Simulation summary

compound & space group & functional & volume [Å^3/atom] \\
\hline
TaNb$_{6}$Au & #200 & DFT-r2SCAN & 18.1 \\
ZrZn$_{2}$Ge & #123 & DFT (LDA) & 15.5 \\
MgCd$_{3}$Se$_{2}$Te$_{2}$ & #35 & PET-OMat-S (machine-learned potential) & 32.4 \\
Cu$_{3}$TaSe$_{4}$ (copper tantalum selenide) & #215 & TM & 21.3 \\
CrB-type scandium monosilicide & - & CHGNet 0.3.0 (machine-learned potential) & 18.3 \\
Sn$_{3}$S & #167 & DFT-HSE06 & 25.9 \\
NbAl3 & P4/mmm & DFT-HSE06 & 16.6 \\
KLi$_{2}$Sb & #38 & SevenNet-0 (machine-learned potential) & 28.8 \\